Task: estimate the HSE06 ΔSCF on r²SCAN+rVV10 geometries result for a surface Zn atom (bonded to H and 3 O; 1.4 Å below the adsorbate-free surface's top heavy atom) beside intact adsorbed trisilylamine on hydroxylated w-ZnO(0001) with a bridging OH coverage of 5.6 nm⁻² (adsorbed at a surface density of 0.92 × 10¹⁴ per cm²) (remark: its lab check passed, but had no case like this; the slab has an unscreened polarization field; the slab's own field lowers the top's lines by roughly 0.2 eV against the substrate's; its calibration, in a metal, may not carry over; at best metastable, as a reacted form is lower; a bond of the surface opens).
Answer: Zn 2p3/2 core ionization energy (relative to the vacuum level of the surface with no adsorbate, calibrated using one experimental peak) 1024.45 eV